{"compound": "InGaZnO₄ in a low-density amorphous state at 5.53 g/cm³", "system": "O atom (bonded to 1 Ga and 3 Zn; 3.14 Å from the defect) at an O vacancy holding one H (charge +1; as H on metal; the missing O was bonded to 1 In, 1 Ga and 1 Zn; nearest metals Zn at 1.9 Å, In at 2.1 Å, Ga at 2.7 Å, Zn at 3.4 Å and Zn at 3.4 Å)", "method": "r²SCAN", "remark": "such values missed their lab check; a learned potential made the glass; includes a lasting rearrangement of the glass", "quadrupole coupling C_Q of ¹⁷O [MHz]": -2.87, "field-gradient asymmetry η": 0.88}
{"compound": "amorphous oxide with a metal composition of In:Ga:Zn = 3:2:1", "system": "O atom (bonded to 3 In and 1 Zn; 3.50 Å from the defect) at interstitial H (charge -1; as a hydroxyl; nearest metals Zn at 2.3 Å, Ga at 2.5 Å, In at 2.7 Å, In at 2.7 Å and In at 2.7 Å)", "method": "HSE06 on r2SCAN geometries", "remark": "such values missed their lab check; a learned potential made the glass; it may ionize in a larger cell; metals trap two of the electrons, and in HSE06 such forms are almost never as stable as charge +1; includes a lasting rearrangement of the glass", "quadrupole coupling C_Q of ¹⁷O [MHz]": -1.37}
{"compound": "amorphous ternary oxide containing indium and gallium in a mole ratio of 1 to 1", "system": "O atom (bonded to 2 In and 1 Ga; 3.49 Å from the defect) at interstitial H (charge -1; as H on metal; nearest metals Ga at 1.7 Å, Ga at 2.2 Å, In at 2.3 Å, In at 2.9 Å and Ga at 3.1 Å)", "method": "HSE06 on r2SCAN geometries", "remark": "such values missed their lab check; a learned potential made the glass; usually not the lowest form at this charge; includes a lasting rearrangement of the glass", "quadrupole coupling C_Q of ¹⁷O [MHz]": 4.35}
{"compound": "amorphous In₂O₃", "system": "O atom (bonded to 3 In at 2.06 to 2.23 Å), defect-free quenched configuration #3", "method": "r2SCAN with semicore states", "remark": "such values missed their lab check; a learned potential made the glass; the sign means little, as η is near 1", "quadrupole coupling C_Q of ¹⁷O [MHz]": 1.86}
{"compound": "amorphous ternary oxide containing indium and zinc in a mole ratio of 1 to 1", "system": "O atom (neighbours Zn at 2.05 Å (which has 5 O), In at 2.11 Å (4 O), In at 2.28 Å (6 O), In at 2.32 Å (4 O); 2.62 Å from the defect) at an O vacancy holding two H (charge 0; as two H on metals; the missing O was bonded to 4 In; nearest metals In at 2.1 Å, In at 2.2 Å, In at 2.2 Å, In at 2.3 Å and Zn at 3.5 Å)", "method": "r²SCAN", "remark": "such values missed their lab check; a learned potential made the glass", "quadrupole coupling C_Q of ¹⁷O [MHz]": 2.32, "field-gradient asymmetry η": 0.25}
{"compound": "amorphous In-Ga-Zn oxide (In:Ga:Zn = 3:1:1)", "system": "O atom (bonded to 2 In and 2 Zn at 1.88 to 2.26 Å), defect-free, quenched sample 3", "method": "HSE06 on r2SCAN geometries", "remark": "such values missed their lab check; a learned potential made the glass", "quadrupole coupling C_Q of ¹⁷O [MHz]": 2.38}
{"compound": "amorphous In-Ga-Zn oxide (In:Ga:Zn = 2:1:1)", "system": "O atom (bonded to 3 In and 1 Zn; 2.73 Å from the defect) at interstitial H (charge -1; as a hydroxyl; nearest metals In at 2.5 Å, Zn at 2.5 Å, In at 2.6 Å, In at 2.6 Å and Zn at 2.7 Å)", "method": "LAK on r2SCAN geometries", "remark": "such values missed their lab check; a learned potential made the glass; metals trap two of the electrons, and in HSE06 such forms are almost never as stable as charge +1", "quadrupole coupling C_Q of ¹⁷O [MHz]": 2.15}
{"compound": "amorphous Ga2O3", "system": "O atom (bonded to 3 Ga; to 4 Ga without the defect; 2.76 Å from the defect) at interstitial H (charge -1; as H on metal; nearest metals Ga at 1.6 Å, Ga at 1.9 Å, Ga at 2.8 Å, Ga at 2.9 Å and Ga at 2.9 Å)", "method": "HSE06 on r2SCAN geometries", "remark": "such values missed their lab check; a learned potential made the glass; usually not the lowest form at this charge", "quadrupole coupling C_Q of ¹⁷O [MHz]": 2.14}
{"compound": "amorphous oxide with a metal composition of In:Ga:Zn = 1:3:6", "system": "O atom (bonded to 1 In and 2 Zn at 1.92 to 2.08 Å), defect-free quenched configuration #2", "method": "r²SCAN", "remark": "such values missed their lab check; a learned potential made the glass", "quadrupole coupling C_Q of ¹⁷O [MHz]": 5.31, "field-gradient asymmetry η": 0.44}
{"compound": "amorphous oxide with a metal composition of In:Ga:Zn = 1:3:2", "system": "O atom (bonded to 1 Ga and 3 Zn; 2.90 Å from the defect) at interstitial H (charge +1; as a hydroxyl; nearest metals Zn at 2.4 Å, In at 2.4 Å, Zn at 2.5 Å, Zn at 2.7 Å and Zn at 2.7 Å)", "method": "LAK on r2SCAN geometries", "remark": "such values missed their lab check; a learned potential made the glass", "quadrupole coupling C_Q of ¹⁷O [MHz]": -2.96}
{"compound": "amorphous In-Ga-Zn oxide (In:Ga:Zn = 1:1:2)", "system": "O atom (bonded to 2 Ga and 1 Zn; 2.77 Å from the defect) at an O vacancy (charge 0; the missing O was bonded to 1 Ga and 2 Zn; nearest metals Ga at 1.5 Å, Zn at 1.6 Å, Zn at 2.0 Å, Zn at 3.5 Å and Zn at 3.6 Å)", "method": "r²SCAN", "remark": "such values missed their lab check; a learned potential made the glass", "quadrupole coupling C_Q of ¹⁷O [MHz]": 6.02, "field-gradient asymmetry η": 0.10}
{"compound": "amorphous ternary oxide containing gallium and zinc in a mole ratio of 1 to 1", "system": "O atom (bonded to 2 Ga and 1 Zn; 3.95 Å from the defect) at an O vacancy holding one H (charge +1; as H on metal; the missing O was bonded to 3 Ga; nearest metals Ga at 1.7 Å, Ga at 2.0 Å, Ga at 2.7 Å, Zn at 3.2 Å and Zn at 3.2 Å)", "method": "HSE06 on r2SCAN geometries", "remark": "such values missed their lab check; a learned potential made the glass; the sign means little, as η is near 1", "quadrupole coupling C_Q of ¹⁷O [MHz]": 4.84}
{"compound": "amorphous oxide with a metal composition of In:Ga:Zn = 2:2:1", "system": "O atom (neighbours In at 2.09 Å (which has 5 O), In at 2.10 Å (6 O), In at 2.10 Å (3 O); 3.03 Å from the defect) at interstitial H (charge -1; as H on metal; nearest metals In at 1.7 Å, In at 3.1 Å, In at 3.2 Å, Ga at 3.4 Å and Ga at 3.5 Å)", "method": "r²SCAN", "remark": "such values missed their lab check; a learned potential made the glass; usually not the lowest form at this charge; includes a lasting rearrangement of the glass", "quadrupole coupling C_Q of ¹⁷O [MHz]": 4.34, "field-gradient asymmetry η": 0.68}
{"compound": "amorphous ternary oxide containing gallium and zinc in a mole ratio of 5 to 1", "system": "O atom (bonded to 3 Ga at 1.82 to 1.98 Å), defect-free quenched configuration #1", "method": "r2SCAN with semicore states", "remark": "such values missed their lab check; a learned potential made the glass", "quadrupole coupling C_Q of ¹⁷O [MHz]": 4.87}
{"compound": "amorphous In-Ga-Zn oxide (In:Ga:Zn = 1:4:1)", "system": "O atom (bonded to 1 In and 2 Ga; to 1 In, 2 Ga and 1 Zn without the defect; 3.45 Å from the defect) at interstitial H (charge -1; as a hydroxyl; nearest metals Ga at 2.4 Å, In at 2.4 Å, Ga at 2.6 Å, Ga at 2.7 Å and Ga at 3.3 Å)", "method": "LAK on r2SCAN geometries", "remark": "such values missed their lab check; a learned potential made the glass; metals trap two of the electrons, and in HSE06 such forms are almost never as stable as charge +1; includes a lasting rearrangement of the glass", "quadrupole coupling C_Q of ¹⁷O [MHz]": 5.32}
{"compound": "amorphous ternary oxide containing indium and zinc in a mole ratio of 1 to 2", "system": "O atom (bonded to 1 In and 3 Zn at 1.94 to 2.26 Å), defect-free quenched configuration #1", "method": "r2SCAN with semicore states", "remark": "such values missed their lab check; a learned potential made the glass", "quadrupole coupling C_Q of ¹⁷O [MHz]": 3.08}
{"compound": "amorphous ternary oxide containing indium and zinc in a mole ratio of 1 to 3", "system": "O atom (bonded to 2 In and 2 Zn; 3.43 Å from the defect) at interstitial H (charge +1; as a hydroxyl; nearest metals Zn at 2.5 Å, In at 2.6 Å, Zn at 2.6 Å, Zn at 2.6 Å and Zn at 2.6 Å)", "method": "r²SCAN", "remark": "such values missed their lab check; a learned potential made the glass", "quadrupole coupling C_Q of ¹⁷O [MHz]": 2.51, "field-gradient asymmetry η": 0.47}
{"compound": "amorphous In-Ga oxide (In:Ga = 3:1)", "system": "O atom (bonded to 4 In; to 3 In without the defect; 2.56 Å from the defect) at an O vacancy holding two H (charge 0; as two H on metals; the missing O was bonded to 3 In; nearest metals In at 1.9 Å, In at 2.1 Å, In at 2.1 Å, In at 3.7 Å and In at 3.7 Å)", "method": "HSE06 on r2SCAN geometries", "remark": "such values missed their lab check; a learned potential made the glass", "quadrupole coupling C_Q of ¹⁷O [MHz]": -2.45}
{"compound": "amorphous oxide with a metal composition of In:Ga:Zn = 4:1:1", "system": "O atom (bonded to 3 In and 1 Ga; 3.51 Å from the defect) at interstitial H (charge +1; as a hydroxyl; nearest metals In at 2.6 Å, Zn at 2.6 Å, In at 2.7 Å, In at 2.8 Å and Ga at 3.2 Å)", "method": "HSE06 on r2SCAN geometries", "remark": "such values missed their lab check; a learned potential made the glass", "quadrupole coupling C_Q of ¹⁷O [MHz]": -2.96}
{"compound": "amorphous oxide with a metal composition of In:Ga:Zn = 1:2:1", "system": "O atom (bonded to 1 In and 2 Ga; 2.71 Å from the defect) at an O vacancy holding one H (charge +1; as H on metal; the missing O was bonded to 1 In, 2 Ga and 1 Zn; nearest metals Zn at 1.9 Å, In at 2.0 Å, Ga at 2.4 Å, Ga at 2.9 Å and Ga at 3.2 Å)", "method": "LAK on r2SCAN geometries", "remark": "such values missed their lab check; a learned potential made the glass; includes a lasting rearrangement of the glass", "quadrupole coupling C_Q of ¹⁷O [MHz]": 5.18}
{"compound": "amorphous oxide with a metal composition of In:Ga:Zn = 3:1:2", "system": "O atom (bonded to 2 In and 1 Zn; 3.48 Å from the defect) at an O vacancy (charge 0; the missing O was bonded to 1 In and 3 Zn; nearest metals In at 1.7 Å, Zn at 2.0 Å, Zn at 2.3 Å, Zn at 2.5 Å and Zn at 3.4 Å)", "method": "HSE06 on r2SCAN geometries", "remark": "such values missed their lab check; a learned potential made the glass; it may ionize in a larger cell", "quadrupole coupling C_Q of ¹⁷O [MHz]": 5.88}
{"compound": "amorphous oxide with a metal composition of In:Ga:Zn = 2:1:2", "system": "O atom (bonded to 1 Ga and 2 Zn; to 1 Ga and 3 Zn without the defect; 2.88 Å from the defect) at an O vacancy (charge +2; the missing O was bonded to 1 In and 2 Ga; nearest metals Ga at 2.6 Å, In at 2.7 Å, Ga at 2.8 Å, Zn at 3.3 Å and Ga at 3.3 Å)", "method": "HSE06 on r2SCAN geometries", "remark": "such values missed their lab check; a learned potential made the glass", "quadrupole coupling C_Q of ¹⁷O [MHz]": -2.93}